Ba2TiSnO6 [P4/mmm] | DFT (r2SCAN) (remark: doubtful) | electron effective mass 0.73 m_e
Mo2WS6 [Cm], (001) in-plane biaxial strain of +1.5% | PBE+D3(BJ) (remark: doubtful) | electron effective mass 0.59 m_e
K3TaNb2O9 [Cm], +3% biaxial strain in the (001) plane | DFT (r2SCAN) | electron effective mass 0.57 m_e
InScO3 [Cc] | DFT (LDA) | electron effective mass 0.40 m_e
SnSi5C6 [P3m1] | optB86b-vdW | electron effective mass 0.44 m_e
ZnMgO2 [P-4m2], (001) in-plane biaxial strain of +2.4% | GLLB-SC | electron effective mass 0.34 m_e
TiHfSrBaO6 [Pmmm], ε_[001] = +1.5%, uniaxial | DFT-PBEsol (remark: doubtful: the result may have an error that comes from the set-up or the analysis) | electron effective mass 0.63 m_e
clausthalite (PbSe), (001) in-plane biaxial strain of +0.8% | DFT-PBE | electron effective mass 0.14 m_e [experiment: unstrained PbSe (Fm-3m): electron mass = 0.3 m_e (density-of-states)]